Simulation summary

formula & space group & theory & magnetic moment [μB per atom] \\
\hline
clinopyroxene MgGeO3 & C2/c & hybrid DFT (HSE06) & 0.00 \\
rhombohedral ZrTa₂C₂ & R3̄m, No. 166 & DFT (r2SCAN) & 0.00 \\